Calculated properties

PET-OMAD-S (machine-learned potential) gives monoclinic WGeSi [C2/m] an incompressibility of 201 GPa.